compound	symmetry	method	lattice parameter along the a axis [Å]	c lattice constant [Å]	calculated density [g/cm3]	mean nearest-neighbour (NN) spacing [Å]	mean bond length at the La site for 3-fold coordination [Å]
LaSnSbO6	P-31m	r2SCAN meta-GGA	5.343	10.55	6.051	2.066	2.320